DFT results

| formula | space group | system | theory | remark | result |
|---|---|---|---|---|---|
| ZrTa2C3 | P-3m1 | +1.2% biaxial strain in the (0001) plane | PBEsol | - | average volume per atom 12 Å³/atom |
| TiWO5 | Pm | at 2.5 GPa | PBE | doubtful | electron band mass 0.77 m_0 |